Task: estimate the r2SCAN+D3(BJ) result for a neutral Hf vacancy (V$_{\mathrm{Hf}}$) in HfSn$_2$S$_6$ (hafnium tin sulfide) in P$\bar{3}$m1 (36-atom simulation cell) (remark: doubtful: the moment doesn't fit the electron count, so bands are partly filled on this k-mesh).
Answer: net spin moment of the cell 0.890 μB and largest spin moment on one atom 0.119 μB

Q: What does PBEsol give for a neutral Zn-on-Al antisite defect (Zn$_{\mathrm{Al}}$) in Zn$_2$InAl$_3$O$_8$ (zinc indium aluminum oxide) in R$\bar{3}$m (28-atom simulation cell)?
A: The net spin moment of the cell is 0.999 μB and the largest spin moment on one atom is 0.143 μB.